Simulation summary

When GePbO₂ [P4mm] is calculated with vdW-DF-cx, the elastic constant C13 is 27.23 GPa, the elastic constant C33 is 46.26 GPa, the elastic constant C44 is 27.65 GPa and the Poisson's ratio (Hill average) is 0.307.
When AlInMgO₄ [R3m] is calculated with DFT-PBE, the elastic constant C13 is 106.1 GPa, the elastic constant C33 is 252.4 GPa, the elastic constant C44 is 69.89 GPa, the Poisson's ratio (Hill average) is 0.313, the longitudinal speed of sound in a polycrystal is 7.163 km/s and the transverse speed of sound in a polycrystal is 3.736 km/s.
When SnMgPb₄Te₆ [P-3m1] is calculated with DFT-PBE, the elastic constant C13 is 29.91 GPa, the elastic constant C33 is 60.95 GPa and the elastic constant C44 is 31.67 GPa.
We ran DFT (LDA) on InS [P6₃/mmc] and found that its elastic constant C13 is 18.85 GPa, its elastic constant C33 is 51.53 GPa and its elastic constant C44 is 12.69 GPa.
We ran GFN1-xTB (tight binding) on B₆As₅N [P31m] and found that its elastic constant C13 is 46.15 GPa, its elastic constant C33 is 461.4 GPa, its elastic constant C44 is 122.4 GPa, its Poisson's ratio (Hill average) is 0.174, its longitudinal speed of sound in a polycrystal is 8.434 km/s and its transverse speed of sound in a polycrystal is 5.301 km/s.
When CaPbO₂ [P-6m2] is calculated with DFT-PBE, the elastic constant C13 is 43.58 GPa, the elastic constant C33 is 229.0 GPa and the elastic constant C44 is 24.98 GPa.
We ran DFT-PBE on ordered Ga₀.₂₅Al₀.₇₅P₀.₅Sb₀.₅ [P-4m2] and found that its elastic constant C13 is 45.54 GPa, its elastic constant C33 is 91.05 GPa, its elastic constant C44 is 44.46 GPa, its Poisson's ratio (Hill average) is 0.258, its Vickers hardness (empirical estimate) is 5.446 GPa and its longitudinal speed of sound in a polycrystal is 5.414 km/s.
When Zn₃Cd₃SSe₅ [P3m1] is calculated with DFT-PBE, the elastic constant C13 is 32.82 GPa, the elastic constant C33 is 96.66 GPa, the elastic constant C44 is 16.24 GPa, the Poisson's ratio (Hill average) is 0.331, the longitudinal speed of sound in a polycrystal is 3.864 km/s and the transverse speed of sound in a polycrystal is 1.944 km/s.
When AlRuTaTi [P4mm] is calculated with DFT-PBEsol, the elastic constant C13 is 132.3 GPa, the elastic constant C33 is 159.6 GPa, the elastic constant C44 is 80.15 GPa, the Poisson's ratio (Hill average) is 0.316, the longitudinal speed of sound in a polycrystal is 5.132 km/s and the transverse speed of sound in a polycrystal is 2.662 km/s.
We ran DFT (LDA) on Sc2Ge2S5 [P-3m1] and found that its elastic constant C13 is 25.91 GPa, its elastic constant C33 is 75.82 GPa and its elastic constant C44 is 19.35 GPa.
We ran DFT-PBEsol on Zn₂MgSe₃ [P3m1] and found that its elastic constant C13 is 36.66 GPa, its elastic constant C33 is 102.8 GPa, its elastic constant C44 is 17.72 GPa, its Poisson's ratio (Hill average) is 0.331, its longitudinal speed of sound in a polycrystal is 4.368 km/s and its transverse speed of sound in a polycrystal is 2.196 km/s.
We ran DFT-PBEsol on ZrHfCN [P4/mmm] and found that its elastic constant C13 is 105.3 GPa, its elastic constant C33 is 591.7 GPa, its elastic constant C44 is 173.0 GPa, its Drude plasma energy (mean over directions) is 6.262 eV, its Drude plasma energy (in the basal plane) is 6.126 eV and its Drude plasma energy (along c) is 6.525 eV.
We ran DFT-PBE on Al₃PAs₂ [I-4m2] and found that its elastic constant C13 is 52.86 GPa, its elastic constant C33 is 110.1 GPa and its elastic constant C44 is 53.95 GPa.
We ran DFT (r2SCAN) on ScInAl2N4 [P3m1] and found that its elastic constant C13 is 115.9 GPa, its elastic constant C33 is 281.2 GPa, its elastic constant C44 is 52.42 GPa, its Poisson's ratio (Hill average) is 0.322, its longitudinal speed of sound in a polycrystal is 7.681 km/s and its transverse speed of sound in a polycrystal is 3.937 km/s.
We ran DFT-PBEsol on CuAu-ordered Ga₀.₅Al₀.₅N and found that its elastic constant C13 is 152.8 GPa, its elastic constant C33 is 275.4 GPa, its elastic constant C44 is 163.2 GPa, its Poisson's ratio (Hill average) is 0.259, its Vickers hardness (empirical estimate) is 16.92 GPa and its longitudinal speed of sound in a polycrystal is 8.524 km/s.
When AlIn₅P₆ [P3m1] is calculated with PBEsol+D3(BJ), the elastic constant C13 is 41.47 GPa, the elastic constant C33 is 142.7 GPa, the elastic constant C44 is 26.91 GPa, the Poisson's ratio (Hill average) is 0.304, the Vickers hardness (empirical estimate) is 4.950 GPa and the longitudinal speed of sound in a polycrystal is 5.093 km/s.
We ran DFT-PBE on Bi₂Tl [P6/mmm] and found that its elastic constant C13 is 17.59 GPa, its elastic constant C33 is 67.44 GPa, its elastic constant C44 is 11.88 GPa, its Drude plasma energy (mean over directions) is 7.256 eV, its Drude plasma energy (in the basal plane) is 6.720 eV and its Drude plasma energy (along c) is 8.224 eV.
We ran DFT (LDA) on GeSe2 [P-3m1] and found that its elastic constant C13 is 29.65 GPa, its elastic constant C33 is 24.01 GPa, its elastic constant C44 is 10.45 GPa and its Poisson's ratio (Hill average) is 0.299.
We ran DFT-PBEsol on Al5GaN6 [P31m] and found that its elastic constant C13 is 103.7 GPa, its elastic constant C33 is 368.4 GPa, its elastic constant C44 is 106.4 GPa, its Poisson's ratio (Hill average) is 0.255, its Vickers hardness (empirical estimate) is 17.74 GPa and its longitudinal speed of sound in a polycrystal is 9.735 km/s.
When ordered ZnTe₀.₂₅Se₀.₇₅ [R3m] is calculated with optB88-vdW, the elastic constant C13 is 38.71 GPa, the elastic constant C33 is 99.69 GPa and the elastic constant C44 is 17.44 GPa.
When PbGeSi4N8 [R3m] is calculated with GFN1-xTB (tight binding), the elastic constant C13 is 96.79 GPa, the elastic constant C33 is 361.1 GPa and the elastic constant C44 is 140.4 GPa.
We ran DFT (LDA) on Mg₃SeTe₂ [P3m1] and found that its elastic constant C13 is 29.39 GPa, its elastic constant C33 is 68.59 GPa and its elastic constant C44 is 10.99 GPa.
When SnPbCl₆ [R3] is calculated with PBE+D3(BJ), the elastic constant C13 is 6.12 GPa, the elastic constant C33 is 17.04 GPa, the elastic constant C44 is 5.82 GPa and the Poisson's ratio (Hill average) is 0.319.
We ran DFT-PBEsol on Be₃Cd₃SSe₅ [P3m1] and found that its elastic constant C13 is 41.27 GPa, its elastic constant C33 is 147.4 GPa, its elastic constant C44 is 17.82 GPa, its Poisson's ratio (Hill average) is 0.331, its longitudinal speed of sound in a polycrystal is 4.288 km/s and its transverse speed of sound in a polycrystal is 2.155 km/s.